{"formula": "zinc-blende GaAs", "sg": "F-43m", "case": "Te_As, charge +1, no free-carrier scattering, 1e20 defects/cm³", "xc": "HSE06 (partly with r2SCAN force constants) + T-matrix and Boltzmann transport", "remark": "the same calculation in r2SCAN missed its lab check on dopants that give free carriers", "lattice thermal conductivity at 300 K (with only the defect's mass change) [W/(m K)]": 39.2}
{"formula": "H at an interstitial site in amorphous In-Ga-Zn oxide (In:Ga:Zn = 5:1:6 at. ratio)", "case": "mean over sites", "xc": "r²SCAN", "remark": "a learned potential made the glass; not checked against measurements; some of its traps are shallow in r2SCAN, and may ionise in a larger cell", "energy as a hydroxyl beside two trapped electrons less that as a hydride (charge -1) [eV]": -0.44}
{"formula": "reaction Ru(tmm)(CO)3(g) + H2(g) → Ru(s) + 2 C2H4(g) + 3 CO(g)", "case": "tmm: trimethylenemethane", "xc": "rev-vdW-DF2", "remark": "this method missed its lab check, putting depositions too far uphill", "electronic reaction energy [eV]": 2.69, "reaction free energy with each gas at 1 bar (200 °C) [eV]": 0.31, "reaction free energy with each gas at 1 bar (300 °C) [eV]": -0.17, "reaction free energy with each gas at 1 bar (400 °C) [eV]": -0.64}
{"formula": "initially bare Au(100), after adsorbing 11.9 Br per nm²", "case": "removal of one surface atom as AuBr(g), 1.34 nm² cell", "xc": "RPBE//r2SCAN+rVV10", "remark": "not checked against measurements; a rebuilt layer, which a real surface needn't reach; an upper bound", "removal energy (at the easiest site found, with any ligands taken from the surface) [eV]": 1.18}
{"formula": "a free-standing (100) film of 6 cation layers cut from monoclinic (P21/c) HfO2", "case": "with 1 HF taken up on each face per 27 Å² cell", "xc": "r2SCAN+rVV10", "remark": "not checked against measurements", "mean bond length of F bound to 1 cation (at the surface) [Å]": 1.95, "mean Bader charge of F bound to 1 cation (at the surface) [e]": -0.73, "mean bond length of O bound to 2 cations (at the surface) [Å]": 1.96, "mean Bader charge of O bound to 2 cations (at the surface) [e]": -1.20, "mean bond length of O bound to 4 cations (at the surface) [Å]": 2.21, "mean Bader charge of O bound to 4 cations (at the surface) [e]": -1.36}
{"formula": "reaction NbBr* + H* → Nb* + HBr* on Si-terminated NbSi2(10-12)", "xc": "harmonic transition-state theory on rev-vdW-DF2", "remark": "this method missed its lab check on barriers; only an estimate, as no saddle converged", "log10 of the forward rate constant in s⁻¹ (200 °C, per site at unit coverages)": -12.8, "log10 of the forward rate constant in s⁻¹ (300 °C, per site at unit coverages)": -8.1, "log10 of the forward rate constant in s⁻¹ (400 °C, per site at unit coverages)": -4.8}
{"formula": "bond scission of adsorbed CH3CH(CH)NCHCNC(CH2)CH2 that gives CH3CH(C)NCHCNC(CH2)CH2* and H* on nickel (111)", "xc": "harmonic transition-state theory on r2SCAN+rVV10//rev-vdW-DF2", "remark": "the same calculation in rev-vdW-DF2 missed its lab check on barriers; its magnetic state may differ from rev-vdW-DF2's", "log10 of the forward rate constant in s⁻¹ (200 °C)": 6.0, "log10 of the forward rate constant in s⁻¹ (300 °C)": 7.2, "log10 of the forward rate constant in s⁻¹ (400 °C)": 8.1, "log10 of the backward rate constant in s⁻¹ (300 °C, per site at unit coverages)": 7.1}
{"formula": "free-standing (010) slab of monoclinic (P21/c) Hf0.5Zr0.5O2 with 7 cation layers", "case": "Hf and Zr in alternate planes, bare", "xc": "HSE06 on r2SCAN+rVV10 geometries", "remark": "not checked against measurements; the k-mesh can miss a band edge", "ionisation energy (mean of both faces) [eV]": 8.99, "electron affinity (mean of both faces) [eV]": 3.79, "calculated band gap (counting any surface states) [eV]": 5.20}
{"formula": "TiN(100) (clean surface)", "case": "C atom (bonded to 3 H and N; one of 6 alike) of intact adsorbed HfCp(NMe2)3, coverage 0.86 per nm²", "xc": "PBEsol ΔSCF on r2SCAN+rVV10 geometries", "remark": "its lab check passed, but had no case like this; the hole is probably overscreened in this small cell", "core-level C 1s binding energy (from the Fermi level, calibrated to one measured line) [eV]": 286.15}
{"formula": "gas-phase dissociative electron attachment e⁻ + TiMeCl2 → TiMeCl + Cl⁻", "xc": "PBE0-D3(BJ)//ωB97X-D3(BJ)", "remark": "not checked against measurements", "thermochemical threshold energy at 0 K [eV]": 1.24}
{"formula": "reaction ScCp2* + H* → Sc(Cp)* + CpH* on Al/Sc-terminated Al3Sc(111)", "xc": "harmonic transition-state theory on rev-vdW-DF2", "remark": "this method missed its lab check on barriers; only an estimate, as no saddle converged", "log10 of the forward rate constant in s⁻¹ (200 °C, per site at unit coverages)": -2.0, "log10 of the forward rate constant in s⁻¹ (300 °C, per site at unit coverages)": 0.6, "log10 of the forward rate constant in s⁻¹ (400 °C, per site at unit coverages)": 2.4, "log10 of the backward rate constant in s⁻¹ (300 °C, per site at unit coverages)": 8.5}
{"formula": "S substituting for Ni at the metastable form of the coincidence interface of Si-terminated NiSi2(111) with O-terminated α-quartz SiO2(0001)", "case": "substituting for Ni 0.6 Å from the interface plane, one solute atom per 0.88 nm², matched at 7:4 surface cells, rotated by 19.1°, SiO2 strained by 2.4% and 2.4%", "xc": "r²SCAN", "remark": "not checked against measurements; an idealized interface, with no sites tried inside the SiO2; the partner has distorted; the clean interface may be only metastable; the solute relaxes over 1 Å off that site", "segregation energy from a substitutional site in bulk NiSi2 (negative if bound) [eV]": -3.48}
{"formula": "the bcc Mo(001) / bcc W(001) junction", "case": "listed from the bottom up, strained by up to 0.3%, close-packed rows parallel", "xc": "LAK + Landauer transport", "remark": "the same calculation in r2SCAN missed its lab check; an idealized interface", "specific resistance [fΩ m²]": 0.335, "mean electron reflection probability (incident from the lower Mo) [%]": 40.0, "mean electron reflection probability (incident from the upper W) [%]": 8.08, "Landauer conductance per area [×10¹⁵ S/m²]": 0.7172}
{"formula": "hydrogenated amorphous silicon nitride (a-SiN:H, 20 at.% H, Si44N62H26 supercell)", "case": "one Xe atom, at one cell's bottleneck, in a ring of 9 Si and 9 N atoms, centred 1.68 Å from the nearest atom of the undisturbed glass, closest contact Xe to H 2.42 Å, at the transition state", "xc": "r2SCAN+rVV10", "remark": "the glass is a bond-switching model", "harmonic wavenumber of the guest with the glass held still (highest mode) [cm-1]": 160, "harmonic wavenumber of the guest with the glass held still (2nd highest mode) [cm-1]": 130}
{"formula": "a-InGaZnO4 (low density, 4.75 g/cc)", "case": "In atom (bonded to 5 O; 3.14 Å from the defect) at an O vacancy holding one H (charge -1; as H on metal; the missing O was bonded to 1 In, 1 Ga and 1 Zn; nearest metals In at 1.7 Å, Zn at 1.8 Å, Ga at 2.3 Å, In at 3.7 Å and In at 4.2 Å)", "xc": "r²SCAN", "remark": "not checked against measurements; a learned potential made the glass; metals trap two of the electrons, and in HSE06 such forms are almost never as stable as charge +1; without the cell's charged background, about 0.2 eV higher per unit of positive charge; with the core hole its sign may differ", "initial-state In 1s binding-energy shift (relative to its element's mean in the defect-free film) [eV]": -0.47, "initial-state In 1s binding-energy shift (relative to the same atom without the defect) [eV]": 0.36}
{"formula": "Cl atom loss from gaseous HfCl4(CO) to form HfCl3(CO)", "xc": "PBE0-D3(BJ)//ωB97X-D3(BJ)", "remark": "not checked against measurements", "bond dissociation energy at 0 K [eV]": 4.47}